Sr4Ir3CrO12 (P-1)
functional: PBE+U
volume: 13 Å³ per atom